crystal & symmetry & system & theory & DOS near E$_{F}$ (about ±0.2 eV) [states/eV per atom] \\
\hline
Ir2Rh & Immm & (001) surface, 8.1 Å film & DFT (r2SCAN) & 1.281 \\